Simulation summary

crystal & case & method & remark & result \\
\hline
the reaction SiH2N(CH3)2* → SiHN(CH3)2* + H* on Co/Si-terminated CoSi(100) & - & r2SCAN+rVV10//rev-vdW-DF2 & not checked against measurements; the slab's lower magnetic state isn't used & ΔEr (each adsorbed species calculated separately) 0.36 eV \\
clean NiAl (110) facet & reaction MoO2Cl2 → MoO2Cl* + Cl*, in-plane cell area 0.92 nm² & rev-vdW-DF2//r2SCAN+rVV10 & not checked against measurements & reaction energy before product desorption, relative to the separated reactants -2.32 eV \\